Computed values

| crystal | space group | case | method | remark | result |
|---|---|---|---|---|---|
| Sc₂VCrC₄ | No. 59 | - | DFT-PBE | - | a 3.278 Å; lattice parameter b 9.081 Å; unit-cell parameter c 5.665 Å |
| Hf₂Ti₂MoN₅ | No. 160 | - | SevenNet-0 (machine-learned potential) | - | stiffness matrix element C44 125.8 GPa; VRH Poisson's ratio 0.355; longitudinal sound velocity vl (polycrystalline) 5.984 km s⁻¹; speed of sound (shear waves, polycrystal) 2.833 km s⁻¹; Debye temperature derived from elastic moduli 433.0 K |
| Mo₃ReS₈ | No. 44 | +2% biaxial strain parallel to (010) | r2SCAN+D3(BJ) | - | d_max from Mo to its first coordination shell 2.447 Å; lattice strain Δd/d0 of the (010) planes -0.949 % |
| K₂AgTlF₆ | No. 225 | - | DFT-PBEsol | doubtful | calculated bandgap 0.2 eV |
| BaFe₂P₂O₈ | No. 2 | +1.6% uniaxial deformation along [010] | DFT-PBE | - | cell volume per atom 13 Å3/atom |
| AgGaSSe | - | atomically thin sheet, lattice fixed to that of InGaSSe | DFT (r2SCAN) | doubtful | vacuum work function 5.0 eV |
| MnSe | No. 119 | -2.4% biaxial strain parallel to (110) | DFT-PBE | - | highest Γ-point phonon frequency of the simulation cell 218.9 1/cm; largest on-site spin moment 4.098 μB; E_strained − E_unstrained 3.612 meV atom⁻¹; ⟨σ∥⟩ (tension positive) -0.955 GPa |
| ScGeSbTe₄ | No. 119 | - | PET-MAD-S 1.6 (machine-learned potential) | without LO-TO splitting | top zone-centre optical mode 191 1/cm |